Computed values

According to rVV10, SnPt2Se6 [R-3, #148] (remark: doubtful: it relaxed to a cell whose proportions differ from the given one's by over 8%) has a bulk modulus B of 42 GPa. According to HSE06 hybrid DFT, Be2SnZn2Te5 [Imm2, #44] has a theoretical min. direct gap of 1.505 eV. According to DFT (PBEsol), SrYScTe4 [P2/m, #10] (+2.4% (001) biaxial strain) has a volume per atom of 35.4 Å^3/atom. At the r2SCAN meta-GGA level, RuNiSi2 [Cm, #8] shows a D(E) averaged from about 0.2 eV below to about 0.2 eV above EF of 0.280 states/eV per atom, a Fermi velocity averaged over the Fermi surface of 3.392 10⁵ m/s, an orientationally averaged unscreened plasma frequency of 2.876 eV and a product of resistivity and electron mean free path, averaged over directions of 25.20 10⁻¹⁶ Ω m². According to DFT-LDA, CsYIn2I4Br2 [P1, #1] (uniaxial [001] strain of -1%) has a volume per atom of 40.9 Å^3/atom. At the r2SCAN meta-GGA level, FeSnF6 [R-3, #148] (remark: without LO-TO splitting) shows an ω_max(Γ) of 559 cm-1. According to rVV10, ordered PtSe1.5Te0.5 [P3m1, #156] (at a pressure of 2 GPa) has a volume per atom of 22.0 Å^3/atom. At the DFT-LDA level, YGe3 [Pm-3m, #221] shows a volume per atom of 18.7 Å^3/atom.